DFT results

## In₃AlGa₂Sb₆ (P31m, trigonal)
DFT (PBEsol) results
volume: 32 Å³/atom

## Co₂Ge (dicobalt germanide), (100)-oriented film, thickness ≈ 7 Å, Ir substituted for the outermost Co
HISS results
remark: doubtful: the run may have ended in a false, metastable or unconverged electronic or spin state
work function: 5.1 eV

## Tl2PtCl6 (Fm-3m)
hybrid DFT (HSE06) results
calculated widest gap near the Fermi level: 3.033 eV
calculated gap between filled and empty levels: 3.033 eV

## In3GaPSb3 (Cm), (010) surface, 4.4 Å film
DFT (r2SCAN) results
mean distance to the nearest neighbour: 2.564 Å
distance between the film's outermost nuclei: 3.481 Å
shortest distance between two atoms: 2.324 Å

## Ca₆Pt₅Ag (010) surface (Cmmm, orthorhombic), 22.0 Å thick layer
DFT (PBEsol) results
surface energy: 0.8 J/m2

## B2 VRu, substitutional Ti on the vanadium site, substitution level 1/16
HSEsol results
density of states within about 0.4 eV of the Fermi level: 1.017 states/eV per atom

## Ba₂TbSbO₆ (Fm3̄m, cubic), substitutional In on the Tb site, substitution level 1/4
DFT (r2SCAN) results
net spin moment of the cell: 18 μB
largest spin moment on one atom: 5.857 μB

## A15 V3Si (Pm-3n)
r2SCAN+SOC results
density of states within about 0.4 eV of the Fermi level: 1.181 states/eV per atom

## HfIrSn, (110)-oriented film, thickness ≈ 9 Å, Pt substituted for the outermost Ir
DFT (PBEsol) results
density of states within about 0.2 eV of the Fermi level: 0.973 states/eV per atom

## Li₂InAlSe₄ (I4̄2m, tetragonal), neutral Cu at an interstitial site, pure-element reservoirs, 40-atom supercell
DFT (PBEsol) results
formation energy: 1.5 eV

## InBi (P4/nmm), Si substituting for Bi, 12.5% Si
hybrid DFT (HSE06) results
density of states within about 0.4 eV of the Fermi level: 0.406 states/eV per atom

## Ca₃Rh (Pnma, orthorhombic)
TM results
density of states within about 0.4 eV of the Fermi level: 0.582 states/eV per atom

## VMo3 (Fm-3m)
hybrid DFT (HSE06) results
density of states within about 0.2 eV of the Fermi level: 0.426 states/eV per atom
mean Fermi velocity: 8.043 10⁵ m/s

## HfZrTiTeSe₅ (Cm, monoclinic)
DFT (LDA) results
remark: doubtful: it includes the strain energy of another functional's geometry
energy of mixing from HfZrTiTe6 and HfZrTiSe6 in the Cm structure: 8.722 meV/atom

## Be₂GeSiAs₄ (I4̄, tetragonal)
vdW-DF-cx results
remark: doubtful: it includes the strain energy of another functional's geometry
formation energy: -0.2 eV/atom

## Ti₄SbN₂S (P6̄m2, hexagonal)
HSEsol results
density of states within about 0.2 eV of the Fermi level: 0.357 states/eV per atom

## Al₂CO (aluminum monoxycarbide) (R3̄m, rhombohedral), substitutional Ge on the Al site (next to 6 C), substitution level 1/16
hybrid DFT (HSE06) results
calculated widest gap near the Fermi level: 1.284 eV
calculated gap between filled and empty levels: 0.000 eV

## Ti₆CuGa₂ (P6̄2m, hexagonal), neutral Ti vacancy (13-fold site), pure-element reservoirs, 27-atom supercell
hybrid DFT (HSE06) results
remark: doubtful: it includes the strain energy of another functional's geometry
formation energy: 2.8 eV

## LuTaO₄ (lutetium tantalate) (C2/m, monoclinic), (001)-oriented surface, 13.4 Å thick layer
MS1 results
ionization potential: 7.5 eV

## Mg6Sn5Bi (Immm), (001) surface, 7.2 Å film
DFT (LDA) results
remark: doubtful: it includes the strain energy of another functional's geometry
surface energy: 0.6 J/m2

## Ti3Sb (I4/mcm), (101) surface, 7.0 Å film
DFT (PBEsol) results
density of states within about 0.2 eV of the Fermi level: 1.229 states/eV per atom

## InCu₃Ga₄O₈ (Pmm2, orthorhombic), neutral O vacancy (site 2 of 4), cell size N_atoms = 32
r2SCAN+rVV10 results
remark: doubtful
net spin moment of the cell: 0.249 μB
largest spin moment on one atom: 0.014 μB

## V₂WRh (P4/mmm, tetragonal)
HSEsol results
density of states within about 0.4 eV of the Fermi level: 0.791 states/eV per atom

## BaPtIrGe₂ (I4̄m2, tetragonal), neutral Ge vacancy, cell size N_atoms = 25
r2SCAN+SOC results
density of states within about 0.4 eV of the Fermi level: 0.331 states/eV per atom